Compound	Symmetry	Method	Result
LiCeGe2	Pnma	DFT (r2SCAN)	ε_2 at 3 eV excluding the intraband (Drude) term 17; ε_2 at 5 eV excluding the intraband (Drude) term 8.3
V4FeRu	P4/mmm, tetragonal	DFT (r2SCAN)	ε_2 at 3 eV excluding the intraband (Drude) term 27; ε_2 at 5 eV excluding the intraband (Drude) term 9.7
Mg6AuBi2	P-62m, hexagonal	DFT (r2SCAN)	ε_2 at 3 eV excluding the intraband (Drude) term 18; ε_2 at 5 eV excluding the intraband (Drude) term 4.6
PaRuPH	P4/nmm, tetragonal	DFT (r2SCAN)	ε_2 at 0.5 eV excluding the intraband (Drude) term 28; ε_2 at 0.75 eV excluding the intraband (Drude) term 24; ε_2 at 1 eV excluding the intraband (Drude) term 20; ε_2 at 1.25 eV excluding the intraband (Drude) term 20; ε_2 at 1.5 eV excluding the intraband (Drude) term 23; ε_2 at 2 eV excluding the intraband (Drude) term 18
GaSn	Cmcm, orthorhombic	DFT (r2SCAN)	ε_2 at 0.5 eV excluding the intraband (Drude) term 116; ε_2 at 0.75 eV excluding the intraband (Drude) term 105; ε_2 at 1 eV excluding the intraband (Drude) term 68; ε_2 at 1.25 eV excluding the intraband (Drude) term 50; ε_2 at 1.5 eV excluding the intraband (Drude) term 36; ε_2 at 2 eV excluding the intraband (Drude) term 26
HgAsP	P-1, triclinic	r2SCAN+rVV10	ε_2 at 3 eV excluding the intraband (Drude) term 19; ε_2 at 5 eV excluding the intraband (Drude) term 8.9
Sc4As3Te	P63/mmc, hexagonal	DFT (r2SCAN)	ε_2 at 3 eV excluding the intraband (Drude) term 12; ε_2 at 5 eV excluding the intraband (Drude) term 9.0
Nb4Zn	C2/m, monoclinic	DFT (r2SCAN)	ε_2 at 0.5 eV excluding the intraband (Drude) term 137; ε_2 at 0.75 eV excluding the intraband (Drude) term 82; ε_2 at 1 eV excluding the intraband (Drude) term 55; ε_2 at 1.25 eV excluding the intraband (Drude) term 41; ε_2 at 1.5 eV excluding the intraband (Drude) term 36; ε_2 at 2 eV excluding the intraband (Drude) term 25
Li2PtP2	P4/mbm, tetragonal	DFT (r2SCAN)	ε_2 at 3 eV excluding the intraband (Drude) term 5.4; ε_2 at 5 eV excluding the intraband (Drude) term 9.6
BaFe2H6	P6/mmm	DFT (r2SCAN)	ε_2 at 3 eV excluding the intraband (Drude) term 3.9; ε_2 at 5 eV excluding the intraband (Drude) term 4.0
MgAg5	C2/m	DFT (r2SCAN)	ε_2 at 0.5 eV excluding the intraband (Drude) term 51; ε_2 at 0.75 eV excluding the intraband (Drude) term 16; ε_2 at 1 eV excluding the intraband (Drude) term 6.3; ε_2 at 1.25 eV excluding the intraband (Drude) term 3.3; ε_2 at 1.5 eV excluding the intraband (Drude) term 2.2; ε_2 at 2 eV excluding the intraband (Drude) term 1.2
LaIr2Ga5	Immm, orthorhombic	DFT (r2SCAN)	ε_2 at 3 eV excluding the intraband (Drude) term 12; ε_2 at 5 eV excluding the intraband (Drude) term 8.5
BaN	C2/m, monoclinic	r2SCAN+rVV10	ε_2 at 0.5 eV excluding the intraband (Drude) term 25; ε_2 at 0.75 eV excluding the intraband (Drude) term 11; ε_2 at 1 eV excluding the intraband (Drude) term 6.9; ε_2 at 1.25 eV excluding the intraband (Drude) term 4.3; ε_2 at 1.5 eV excluding the intraband (Drude) term 3.2; ε_2 at 2 eV excluding the intraband (Drude) term 3.1
Au14InSn	P4/mmm, tetragonal	DFT (r2SCAN)	ε_2 at 0.5 eV excluding the intraband (Drude) term 83; ε_2 at 0.75 eV excluding the intraband (Drude) term 35; ε_2 at 1 eV excluding the intraband (Drude) term 19; ε_2 at 1.25 eV excluding the intraband (Drude) term 11; ε_2 at 1.5 eV excluding the intraband (Drude) term 7.3; ε_2 at 2 eV excluding the intraband (Drude) term 8.0
La5PtGa2	Pbam, orthorhombic	DFT (r2SCAN)	ε_2 at 0.5 eV excluding the intraband (Drude) term 74; ε_2 at 0.75 eV excluding the intraband (Drude) term 53; ε_2 at 1 eV excluding the intraband (Drude) term 42; ε_2 at 1.25 eV excluding the intraband (Drude) term 31; ε_2 at 1.5 eV excluding the intraband (Drude) term 25; ε_2 at 2 eV excluding the intraband (Drude) term 19
Sc3Mg3PtAu2	P-62m	DFT (r2SCAN)	ε_2 at 0.5 eV excluding the intraband (Drude) term 78; ε_2 at 0.75 eV excluding the intraband (Drude) term 61; ε_2 at 1 eV excluding the intraband (Drude) term 26; ε_2 at 1.25 eV excluding the intraband (Drude) term 24; ε_2 at 1.5 eV excluding the intraband (Drude) term 24; ε_2 at 2 eV excluding the intraband (Drude) term 12
LaNiIr2	R-3m, rhombohedral	DFT (r2SCAN)	ε_2 at 0.5 eV excluding the intraband (Drude) term 77; ε_2 at 0.75 eV excluding the intraband (Drude) term 61; ε_2 at 1 eV excluding the intraband (Drude) term 58; ε_2 at 1.25 eV excluding the intraband (Drude) term 54; ε_2 at 1.5 eV excluding the intraband (Drude) term 46; ε_2 at 2 eV excluding the intraband (Drude) term 31
LaYNiRh	Amm2, orthorhombic	DFT (r2SCAN)	ε_2 at 3 eV excluding the intraband (Drude) term 14; ε_2 at 5 eV excluding the intraband (Drude) term 6.8
MgPd8Sb2	Immm, orthorhombic	DFT (r2SCAN)	ε_2 at 3 eV excluding the intraband (Drude) term 8.7; ε_2 at 5 eV excluding the intraband (Drude) term 5.8
Mg4NiRh	P4/mmm	DFT (r2SCAN)	ε_2 at 0.5 eV excluding the intraband (Drude) term 34; ε_2 at 0.75 eV excluding the intraband (Drude) term 23; ε_2 at 1 eV excluding the intraband (Drude) term 22; ε_2 at 1.25 eV excluding the intraband (Drude) term 22; ε_2 at 1.5 eV excluding the intraband (Drude) term 21; ε_2 at 2 eV excluding the intraband (Drude) term 12
U2N2S	P-3m1, trigonal	DFT (r2SCAN)	ε_2 at 3 eV excluding the intraband (Drude) term 4.7; ε_2 at 5 eV excluding the intraband (Drude) term 7.0
Sr2Pt4SbAs3	P-4m2	DFT (r2SCAN)	ε_2 at 0.5 eV excluding the intraband (Drude) term 75; ε_2 at 0.75 eV excluding the intraband (Drude) term 32; ε_2 at 1 eV excluding the intraband (Drude) term 24; ε_2 at 1.25 eV excluding the intraband (Drude) term 24; ε_2 at 1.5 eV excluding the intraband (Drude) term 20; ε_2 at 2 eV excluding the intraband (Drude) term 11
SrSnAs	P4/nmm, tetragonal	r2SCAN+rVV10	ε_2 at 3 eV excluding the intraband (Drude) term 9.0; ε_2 at 5 eV excluding the intraband (Drude) term 9.1
Sc3MgPt2	Pmc21, orthorhombic	DFT (r2SCAN)	ε_2 at 3 eV excluding the intraband (Drude) term 8.7; ε_2 at 5 eV excluding the intraband (Drude) term 10